{"compound": "Al₇Ni₃Pt₂Co₂", "space_group": "P4/mmm", "system": "cell parameters taken from Ir₂Pt₂Ni₃Al₇", "method": "r2SCAN+rVV10", "density of states within about 0.4 eV of the Fermi energy [states/eV per atom]": 0.455}
{"compound": "Co₇Ge", "space_group": "Fm3̄m", "method": "r2SCAN", "atomic volume [Å3/atom]": 11.2}
{"compound": "NbRu2Ni", "space_group": "P4/mmm", "system": "-3.6% biaxial strain in the (100) plane, other dimensions held", "method": "SevenNet-0 (machine-learned potential)", "strain energy [meV per atom]": 61.47, "average of the two in-plane principal stresses (tension taken as positive) [GPa]": -20.91}
{"compound": "beta-Cu₂BaS₂", "system": "uniaxial [110] strain of +1.5%", "method": "vdW-DF-cx", "strain energy [meV per atom]": 1.071, "axial stress under uniaxial loading (tensile positive) [GPa]": 1.100}
{"compound": "TiMo2Al2", "space_group": "P4/mbm", "system": "-1.2% biaxial strain in the (110) plane", "method": "HSE06", "atomic volume [Å3/atom]": 15.0}
{"compound": "Cu₅Al", "space_group": "P2/m", "system": "cell parameters taken from NiCu₅", "method": "PBEsol", "density of states within about 0.2 eV of the Fermi energy [states/eV per atom]": 0.299}
{"compound": "W₅Ta₃", "space_group": "R32", "method": "LAK", "density of states within about 0.2 eV of the Fermi energy [states/eV per atom]": 0.748}
{"compound": "MgZn3SSe3", "space_group": "P3m1", "method": "PBEsol", "m_h* (harmonic average over directions) [mₑ]": 0.345, "Voigt–Reuss–Hill shear modulus [GPa]": 23.36, "isotropic Young's modulus in the Voigt–Reuss–Hill (VRH) scheme [GPa]": 62.29, "elastic modulus C11 [GPa]": 96.24, "elastic modulus C12 [GPa]": 47.51}
{"compound": "Ga₃PtY₄", "space_group": "Imm2", "system": "at a pressure of 1 GPa", "method": "HSE06", "theoretical energy band gap [eV]": 0.00}
{"compound": "AlPtO₄", "space_group": "Cmmm", "method": "OFR2", "theoretical energy band gap [eV]": 0.00}
{"compound": "In₄PdNi₂", "space_group": "R3̄m", "method": "AM05", "atomic volume [Å3/atom]": 19.0}
{"compound": "In₄CdP₄Se", "space_group": "R3m", "method": "r2SCAN", "theoretical smallest valence-to-conduction band gap at the same k-point [eV]": 0.871}
{"compound": "SrGeV₂O₈", "space_group": "P3̄", "method": "PET-MAD-S 1.6+D3(BJ) (machine-learned potential)", "Voigt–Reuss–Hill shear modulus [GPa]": 33.36, "isotropic Young's modulus in the Voigt–Reuss–Hill (VRH) scheme [GPa]": 75.88, "elastic modulus C11 [GPa]": 68.20, "elastic modulus C12 [GPa]": -10.24, "elastic modulus C13 [GPa]": 35.38, "elastic modulus C33 [GPa]": 114.2}
{"compound": "GeTiO₃", "space_group": "P4mm", "system": "at a pressure of 16 GPa", "method": "SevenNet-l3i5 (machine-learned potential)", "atomic volume [Å3/atom]": 11.0}
{"compound": "TiBr₂I₂", "space_group": "Cmmm", "system": "strained +3.6% in shear between [001] and [100]", "method": "SCAN", "remark": "doubtful", "electron band mass [mₑ]": 0.63}
{"compound": "SnAuPd₂", "space_group": "Pmmm", "method": "r2SCAN", "enthalpy of formation [eV/atom]": -0.32}